Computed values

ScB2C2 (Pbam) was studied in r2SCAN, where its one-dimensional rms displacement of Sc atoms at 0 K equals 0.041 angstrom, its one-dimensional rms displacement of B atoms at 0 K equals 0.051 angstrom and its one-dimensional rms displacement of C atoms at 0 K equals 0.050 angstrom. Within r2SCAN+rVV10, La$_2$Sb (I4/mmm) is found to have a magnetization M of 0.27 μB per atom. Within HSE06+SOC, conduction electrons in Zn$_2$SnGeAs$_4$ (I$\bar{4}$) is found to have a max. power factor/τ (T = 300 K) of 5.9 ×10¹⁰ W/(m K² s), a max. power factor/τ (T = 600 K) of 22 ×10¹⁰ W/(m K² s) and a max. power factor/τ (T = 900 K) of 46 ×10¹⁰ W/(m K² s). Within r2SCAN+SOC, conduction electrons in SrTi$_2$O$_5$ (Cmcm) is found to have a max. power factor/τ (T = 300 K) of 11 ×10¹⁰ W/(m K² s), a max. power factor/τ (T = 600 K) of 19 ×10¹⁰ W/(m K² s) and a max. power factor/τ (T = 900 K) of 25 ×10¹⁰ W/(m K² s).